{"formula": "N2 adsorbed on Ru(0001)-(2×2)-O with 0.25 ML O in hcp hollows", "case": "molecular adsorption, coverage 0.99 nm⁻²", "xc": "r2SCAN+rVV10", "adsorbate charge state from Bader charge analysis (net charge, electron gain negative) [e]": -0.18, "ΔWF on adsorption [eV]": 0.03}
{"formula": "CF4 adsorption on Si(100)-2×1 with a single H on each atom of every dimer", "case": "molecular adsorption, coverage 0.85 nm⁻²", "xc": "r2SCAN+rVV10", "adsorbate charge state from Bader charge analysis (net charge, electron gain negative) [e]": -0.03, "vacuum level shift upon adsorption [eV]": -0.02}